Simulation summary

low-density amorphous InGaZnO₄ (4.75 g/cm³), O atom (bonded to 3 In; 3.29 Å from the defect) at an O vacancy (charge 0; the missing O was bonded to 2 In, 1 Ga and 1 Zn; nearest metals Ga at 2.0 Å, Zn at 2.5 Å, In at 2.6 Å, In at 2.9 Å and Zn at 3.3 Å) by DFT (r2SCAN) (remark: not checked against measurements; a learned potential made the glass; with the core hole its sign may differ) -> initial-state O 1s binding-energy shift (relative to its element's mean in the defect-free film) -0.53 eV, initial-state O 1s binding-energy shift (relative to the same atom without the defect) 0.03 eV